Ca3Bi2I6 [R-3m] / r2SCAN+rVV10 / ρ_calc 4.91 g/cm³ / signed distance to the hull of all other phases (positive above) 25 meV per atom / cohesive energy 3.35 eV/atom
SrP2 [P2_1/c] / r2SCAN / cell volume per atom 24.5 Å³/atom
HfMn6Ir6 [Cmmm] / r2SCAN / largest site-resolved magnetic moment 3.72 μB / saturation magnetisation μ_0M_s 0.00 T / magnitude of the spin polarisation of the Fermi-level density of states 0.0 % / energy of the lowest non-ferromagnetic order relative to the ferromagnetic state -417 meV per magnetic atom
RbKLaNbO5 [P4/nmm] / r2SCAN / ρ_calc 4.62 g/cm³ / cohesive energy 5.80 eV/atom